PBEsol run on YNiSi (P4/nmm) finished: density of states within about 0.2 eV of the Fermi level = 0.919 states/eV per atom, shear modulus (Hill average) = 56.28 GPa, Young's modulus (Hill average) = 143.3 GPa, elastic constant C11 = 189.1 GPa, elastic constant C12 = 58.82 GPa, elastic constant C13 = 74.66 GPa
LDA (VWN) run on VRuIrPt (Pmmm), same cell size and shape as VFeIrPt finished: density of states within about 0.2 eV of the Fermi level = 0.585 states/eV per atom, mean Fermi velocity = 4.689 10⁵ m/s
r2SCAN run on Pt6SiGe3 (C2/m) finished: density of states within about 0.2 eV of the Fermi level = 0.358 states/eV per atom
HISS run on Y2HfO3 (I4/mmm), same cell size and shape as Y2HfN3 finished: density of states within about 0.2 eV of the Fermi level = 0.212 states/eV per atom